{"compound": "a-InGaZnO (In:Ga:Zn = 2:3:1)", "system": "O atom (bonded to 1 In, 1 Ga and 1 Zn; 3.73 Å from the defect) at an O vacancy holding one H (charge -1; as H on metal; the missing O was bonded to 2 In, 1 Ga and 1 Zn; nearest metals In at 1.7 Å, Zn at 2.2 Å, Ga at 2.3 Å, In at 3.1 Å and Ga at 3.4 Å)", "method": "HSE06 on r²SCAN geometries", "remark": "such values missed their lab check; a learned potential made the glass; it may ionize in a larger cell; metals trap two of the electrons, and in HSE06 such forms are almost never as stable as charge +1", "¹⁷O quadrupole coupling C_Q (eQV_zz/h) [MHz]": 3.32}
{"compound": "amorphous In-Ga-Zn oxide (In:Ga:Zn = 1:4:1)", "system": "O atom (bonded to 3 Ga; 2.32 Å from the defect) at interstitial H (charge +1; as a hydroxyl; nearest metals Ga at 2.4 Å, Ga at 2.4 Å, Ga at 2.7 Å, In at 3.1 Å and Ga at 3.1 Å)", "method": "HSE06 on r²SCAN geometries", "remark": "such values missed their lab check; a learned potential made the glass", "¹⁷O quadrupole coupling C_Q (eQV_zz/h) [MHz]": 4.55}
{"compound": "amorphous indium zinc oxide with an atomic In:Zn ratio of 5:1", "system": "O atom (bonded to 4 In; 3.51 Å from the defect) at interstitial H (charge -1; as H on metal; nearest metals In at 1.9 Å, In at 1.9 Å, In at 3.2 Å, In at 3.2 Å and In at 3.5 Å)", "method": "HSE06 on r²SCAN geometries", "remark": "such values missed their lab check; a learned potential made the glass; usually not the lowest form at this charge; includes a lasting rearrangement of the glass; the sign means little, as η is near 1", "¹⁷O quadrupole coupling C_Q (eQV_zz/h) [MHz]": 2.64}
{"compound": "amorphous indium gallium oxide with an atomic In:Ga ratio of 2:1", "system": "O atom (bonded to 2 In and 1 Ga; 3.63 Å from the defect) at an O vacancy holding two H (charge 0; as two H on metals; the missing O was bonded to 1 In and 2 Ga; nearest metals Ga at 1.9 Å, Ga at 2.0 Å, In at 2.5 Å, In at 3.1 Å and In at 3.3 Å)", "method": "HSE06 on r²SCAN geometries", "remark": "such values missed their lab check; a learned potential made the glass", "¹⁷O quadrupole coupling C_Q (eQV_zz/h) [MHz]": 6.12}
{"compound": "amorphous gallium zinc oxide with an atomic Ga:Zn ratio of 1:2", "system": "O atom (bonded to 1 Ga and 3 Zn; 2.93 Å from the defect) at an O vacancy holding one H (charge +1; as H on metal; the missing O was bonded to 1 Ga and 3 Zn; nearest metals Zn at 1.8 Å, Zn at 1.9 Å, Zn at 2.8 Å, Ga at 3.0 Å and Zn at 3.2 Å)", "method": "r2SCAN meta-GGA", "remark": "such values missed their lab check; a learned potential made the glass; includes a lasting rearrangement of the glass", "¹⁷O quadrupole coupling C_Q (eQV_zz/h) [MHz]": 4.44, "quadrupolar asymmetry parameter ηQ": 0.31}
{"compound": "amorphous InGaZnO4 (cooled at 270 K/ps)", "system": "O atom (bonded to 2 Ga and 1 Zn; 3.15 Å from the defect) at an O vacancy with one H 3.5 Å away (charge -1; as H on metal; the missing O was bonded to 1 In and 3 Zn; the metals nearest to the vacant site are In at 1.6 Å, In at 1.8 Å, Zn at 2.0 Å, Zn at 3.6 Å and In at 3.9 Å)", "method": "HSE06 on r²SCAN geometries", "remark": "such values missed their lab check; a learned potential made the glass; metals trap two of the electrons, and in HSE06 such forms are almost never as stable as charge +1; includes a lasting rearrangement of the glass", "¹⁷O quadrupole coupling C_Q (eQV_zz/h) [MHz]": 5.79}
{"compound": "amorphous gallium zinc oxide with an atomic Ga:Zn ratio of 5:1", "system": "O atom (bonded to 2 Ga and 1 Zn; 3.42 Å from the defect) at an O vacancy (charge 0; the missing O was bonded to 1 Ga and 2 Zn; nearest metals Ga at 1.5 Å, Zn at 1.6 Å, Zn at 2.5 Å, Ga at 3.2 Å and Ga at 3.5 Å)", "method": "LAK on r²SCAN geometries", "remark": "such values missed their lab check; a learned potential made the glass", "¹⁷O quadrupole coupling C_Q (eQV_zz/h) [MHz]": 5.18}
{"compound": "Ga₂O₃ (amorphous)", "system": "O atom (bonded to 3 Ga at 1.91 to 1.94 Å), defect-free quenched configuration #5", "method": "r²SCAN with semicore states", "remark": "such values missed their lab check; a learned potential made the glass", "¹⁷O quadrupole coupling C_Q (eQV_zz/h) [MHz]": 5.77}